Simulation summary

- spinel tritin tetranitride: r2SCAN, corrected for spin-orbit coupling formation energy 0.09 eV per atom